First-principles data

Within HSE06 ΔSCF on r2SCAN+rVV10 geometries, an In atom (bonded to 3 C, and to O of the surface) of intact adsorbed (3-dimethylaminopropyl)dimethylindium on amorphous InGaZnO4 with 6.9 OH per nm² (coverage 0.86 per nm²) (remark: its lab check passed, but had no case like this; one small patch, and a learned potential made the glass; the surface is metastable, as it has a lower form; partly dissociated, with a bond stretched by over 18%; its calibration, in a metal, may not carry over; a bond of the surface opens) is found to have a binding energy E_b of the indium 3d5/2 level with respect to the vacuum level of the surface without adsorbates (calibrated to one measured line) of 448.58 eV.

Within HSE06 ΔSCF on r2SCAN+rVV10 geometries, an In atom (in CH5InN; bonded to N and C, and to 2 O of the surface) of the adsorbed product of the step O-InMe2* + NH3 → O-InMe(NH2)* + CH4 (earlier: InMe3 binds at O-H and loses Me as CH4) on α-cristobalite SiO2(101) with 4.9 single silanols per nm² (coverage 0.61 per nm²) (remark: its lab check passed, but had no case like this; its calibration, in a metal, may not carry over; the product may have lower forms) is found to have a binding energy E_b of the indium 3d5/2 level with respect to the vacuum level of the surface without adsorbates (calibrated to one measured line) of 451.20 eV.

Within HSE06 ΔSCF on r2SCAN+rVV10 geometries, a surface In atom (bonded to 3 As, and to Cl of the adsorbate; 0.3 Å below the adsorbate-free surface's top heavy atom) beside reacted Cl2 (split into Cl (on In) and Cl (on As)) on bare In0.5Ga0.5As(110) (coverage 0.69 per nm²) (remark: its lab check passed, but had no case like this; the alloy is an ordered stand-in; its calibration, in a metal, may not carry over; other products may be lower) is found to have a binding energy E_b of the indium 3d5/2 level with respect to the vacuum level of the surface without adsorbates (calibrated to one measured line) of 449.14 eV.

Within PBEsol ΔSCF on r2SCAN+rVV10 geometries, an In atom (in CH4InO; bonded to O and C, and to 2 O of the surface) of the adsorbed product of the step O-InMe2* + H2O → O-InMe(OH)* + CH4 (earlier: InMe3 binds at O-H and loses Me as CH4) on hydroxylated rutile SnO2(110) (OH_t 4.7 nm⁻², OH_br 4.7 nm⁻²) (at a coverage of 0.78/nm²) (remark: its lab check passed, but had no case like this; its calibration, in a metal, may not carry over; the product may have lower forms) is found to have a binding energy E_b of the indium 3d5/2 level with respect to the vacuum level of the surface without adsorbates (calibrated to one measured line) of 450.51 eV.